When Cu2O4Zn [I41/amd] is calculated with r2SCAN, the energy relative to the I41/a structure is -34.03 meV/atom.